Crystal; Case; Theory; Remark; ⁶⁷Zn quadrupole coupling C_Q (eQV_zz/h) [MHz]
non-crystalline In-Zn oxide of metal composition In:Zn = 1:5; "Zn atom (bonded to 4 O; 2.33 Å from the defect) at an O vacancy (charge +2; the missing O was bonded to 4 Zn; nearest metals Zn at 2.2 Å, Zn at 2.2 Å, Zn at 2.3 Å, Zn at 2.6 Å and In at 2.9 Å)"; HSE06 on r2SCAN geometries; "such values missed their lab check; a learned potential made the glass"; 24.5